Computed values

According to PBEsol on r2SCAN+rVV10 geometries, a Pca2_1 ZrO$_2$ (111) slab in vacuum (6 cation layers) (polar c axis, 1 OH⁻ and 1 H⁺ on the positive and negative faces respectively, doping 2 La_Zr and 1 O vacancy per 46 Å², dopants at the positive-face surface cation layer) (remark: not checked against measurements) has an E$_{sol}$ (from h-La$_2$O$_3$, releasing m-ZrO$_2$) of -1.032 eV per La.